Formula & Symmetry & Functional & Result \\
\hline
MnPt2Au & #123 & r2SCAN & bare conduction-electron plasma energy Ep 5.57 eV; smallest principal value of unscreened ħω_p 5.28 eV; lowest plasmon energy 21.81 eV; solar energy absorption of an opaque layer 38 %; visible light transmission (VLT) through a 10 nm film 13 %; width of the energy range where the principal components of Re ε differ in sign 0.00 eV \\
Ce4O4Se3 & Amm2 & r2SCAN & saturation magnetization 0.21 T; electron spin polarisation at εF 82 % \\
Sr2EuUO6 & #14 & r2SCAN & electronic density of states N(EF) with SO coupling 1.05 per eV per atom \\
Ba3AlS5 & I4/mcm & r2SCAN+rVV10 & saturation magnetization 0.047 T; electron spin polarisation at εF -84 % \\
C12H10CrO6 & #4 & r2SCAN+rVV10 & energy above the convex hull 366 meV atom⁻¹; cohesion energy 5.08 eV/atom; density 1.69 g/cm3 \\
La2SnO5 & Pnma & r2SCAN shifted to the HSE06 gap & optical absorption edge at 1 μm⁻¹ (direct transitions only) 4.89 eV; calculated optical absorption onset relative to Eg 0.45 eV; optical absorption edge at 10 μm⁻¹ (direct transitions only) 5.35 eV; α_dir(589 nm) 0.00 per μm; maximum theoretical PV efficiency for a 0.5-micrometer-thick absorber (direct absorption only) 0.0 % \\
NbNiGe & #139 & r2SCAN & reflectivity (450 nm) 55 %; reflectivity (550 nm) 53 %; reflectivity (633 nm) 54 %; reflectivity (650 nm) 54 % \\
Tl3Ac2ScSe6 & #12 & r2SCAN+rVV10 & ⟨V_Bader⟩(Tl) 32.1 Å3; ⟨V_Bader⟩(Sc) 11.4 Å3; ⟨V_Bader⟩(Ac) 25.7 Å3; ⟨V_Bader⟩(Se) 35.5 Å3 \\
La3Co3Zn & #63 & r2SCAN & average volume per atom 22 Å³ per atom \\
Y2RuGa2 & #12 & r2SCAN & width of the energy range where the principal components of Re ε differ in sign 0.00 eV; avg. Im ε_inter for λ from 800 to 2500 nm 36 \\
K2Cu(CO3)2 & #43 & r2SCAN & bulk modulus divided by modulus of rigidity 2.55; vl 4.57 km s⁻¹; S-wave velocity VS 2.32 km s⁻¹; average elastic wave velocity vm 2.60 km s⁻¹; Debye temp. 321 K; minimum lattice contribution to the thermal conductivity 0.88 W/(m K) \\
YSn2Bi & #123 & r2SCAN+rVV10 & Y-4d N(EF) per eV per Y atom 0.46; Sn-5s N(EF) per eV per Sn atom 0.057; Sn-5p N(EF) per eV per Sn atom 0.34; Bi-6s N(EF) per eV per Bi atom 0.042; Bi-6p N(EF) per eV per Bi atom 0.30 \\
C7H14O2Cl2 & #1 & r2SCAN+rVV10 & modulus of elasticity in shear 6.2 GPa; E-modulus 16.4 GPa; Poisson ratio 0.31; density 1.43 g/cm3; inverse volume compressibility 11.5 GPa; elastic anisotropy (universal index) 6.4 \\
TlIn5S8 & #8 & r2SCAN & calculated electronic band gap 2.1 eV \\
Ba2SrAl2P4 & #12 & r2SCAN+rVV10 & principal component of the electric field gradient at the barium site -1.54 ×10²¹ V/m²; ηQ(Ba) 0.29; magnitude of CQ(Ba) 8.80 MHz; highest pure quadrupole resonance frequency of barium 4.46 MHz; principal component of the electric field gradient at the strontium site 8.92 ×10²¹ V/m²; ηQ(Sr) 0.11 \\
ordered Hf0.5Zr1.5Ir & #26 & r2SCAN & heat of formation -0.8 eV/atom \\